Calculated properties

At the HSE06 hybrid DFT level, Ca3MgO4 [P4/mmm] shows a calculated smallest direct gap of 5.51 eV and a calculated fundamental gap including spin–orbit effects of 5.49 eV.
According to r2SCAN meta-GGA, Rb3NbF8 [P63mc] has a calculated smallest direct gap of 3.57 eV.
According to HSE06 hybrid DFT, TlAgUS3 [Cmcm] has a calculated smallest direct gap of 1.99 eV.
At the HSE06 hybrid DFT level, CsTbCdTe3 [Cmcm] (remark: 4f levels left out) shows a calculated smallest direct gap of 2.25 eV, a calculated fundamental gap including spin–orbit effects of 1.93 eV and a calculated min. direct gap (incl. SOC) of 2.00 eV.
At the HSE06 hybrid DFT level, FrBa2Co2F9 [R3m] shows a calculated smallest direct gap of 5.19 eV and a calculated fundamental gap including spin–orbit effects of 5.13 eV.
According to HSE06 hybrid DFT, Tl3NpF7 [Cm] has a calculated smallest direct gap of 4.08 eV.
At the HSE06 hybrid DFT level, BaMgAsF [P4/nmm] shows a calculated smallest direct gap of 2.20 eV and a calculated fundamental gap including spin–orbit effects of 2.10 eV.
According to HSE06 hybrid DFT, SrLa3Ni2O8 [Amm2] has a calculated smallest direct gap of 1.57 eV.
At the HSE06 hybrid DFT level, TiTeSe4 [C2/m] shows a calculated smallest direct gap of 0.55 eV, a calculated fundamental gap including spin–orbit effects of 0.32 eV and a calculated min. direct gap (incl. SOC) of 0.44 eV.
At the HSE06 hybrid DFT level, Na5Al(PO4)2F2 [P-3] shows a calculated smallest direct gap of 6.68 eV and a calculated fundamental gap including spin–orbit effects of 6.68 eV.
At the HSE06 hybrid DFT level, TlPu2Br6 [P-31m] shows a calculated smallest direct gap of 0.65 eV.
At the r2SCAN+U level, Sr2MnMoO6 [P1] shows a calculated smallest direct gap of 0.96 eV.
At the HSE06 hybrid DFT level, BaMg2ZnSe4 [Cmcm] shows a calculated smallest direct gap of 2.95 eV and a calculated fundamental gap including spin–orbit effects of 2.60 eV.
According to HSE06 hybrid DFT, Sr6Os2ON6 [R-3] has a calculated smallest direct gap of 0.52 eV.
According to HSE06 hybrid DFT, Ag2CuAsS4 [I-4] has a calculated smallest direct gap of 1.34 eV and a calculated fundamental gap including spin–orbit effects of 1.30 eV.
At the HSE06 hybrid DFT level, TlNiAlF6 [P312] shows a calculated smallest direct gap of 6.01 eV and a calculated fundamental gap including spin–orbit effects of 5.77 eV.